According to r2SCAN+rVV10, a surface Ni atom (bonded to 9 Ni, and to N of the adsorbate; 0.1 Å above the adsorbate-free surface's top heavy atom; one of 3 alike) beside the adsorbed product of the step Ti(NMe2)4 → Ti(NMe2)3* + NMe2* on bare Ni(111) (coverage 1.20 per nm²) (remark: the product may have lower forms) has a shortest bond length Ni-Ni of 2.41 Å, a longest bond length Ni-Ni of 2.54 Å and a bond length Ni-N (to the adsorbate) of 1.97 Å.